DFT results

[PBEsol on HSE06 geometries] wurtzite AlN (space group #186), complex formed by substitutional yttrium on the aluminum site and substitutional silicon on the aluminum site (Y(Al)–Si(Al)), charge 0, spin 1/2, about C1 symmetry, nucleus: N with 1 Si at 1.82 Å and 3 Al at 1.90 to 1.93 Å, 1.82 Å from the atom with the most spin: a_iso(¹⁴N) = 37.5 MHz, ¹⁴N anisotropic hyperfine constant b (A∥ = a + 2b) = 1.35 MHz, quadrupolar coupling constant C_Q for nitrogen-14 = 1.02 MHz, ∫(ρ↑ − ρ↓) dV over the atom's Voronoi cell = 0.056 electrons
[hybrid DFT (HSE06)] wurtzite GaN, substitutional gold on the gallium site (Au(Ga)), charge +1, spin 3/2, about C3v symmetry, nucleus: N with 3 Ga at 1.95 to 1.96 Å and 1 Au at 2.12 Å, 2.12 Å from the atom with the most spin, mean of 4 alike: a_iso(¹⁴N) = 8.47 MHz, ¹⁴N anisotropic hyperfine constant b (A∥ = a + 2b) = 6.08 MHz, quadrupolar coupling constant C_Q for nitrogen-14 = 2.97 MHz, η = 0.01, ∫(ρ↑ − ρ↓) dV over the atom's Voronoi cell = 0.459 electrons, site-projected net spin of s character (PAW sphere) = 0.015 electrons